Calculations on tristrontium tungstate in P2$_1$/c with r2SCAN meta-GGA yield an energy separation ΔE to the next valence band of 0.00 eV.
Calculations on RbTlCuBr$_6$ (rubidium thallium copper bromide) in P1 with r2SCAN+U+rVV10 yield a 4p-projected electron count per Rb site in the occupied bands of 6.0, a rubidium 4p band centre (filled states only, valence band top at zero) of -9.41 eV, a 6s-projected electron count per Tl site in the occupied bands of 1.2, a thallium 6s band centre (filled states only, valence band top at zero) of -5.84 eV, a 6p-projected electron count per Tl site in the occupied bands of 1.4 and a 3d-projected electron count per Cu site in the occupied bands of 9.5.
Calculations on the Y-Sc-Au-Zn compound YScAu$_4$Zn$_2$ in R-3m with r2SCAN meta-GGA yield a DOS at the Fermi level of 0.44 per eV per atom.
Calculations on NdPaN2Se in I4mm with r2SCAN meta-GGA yield an in-plane (ab) hole effective mass of 0.54 m_e.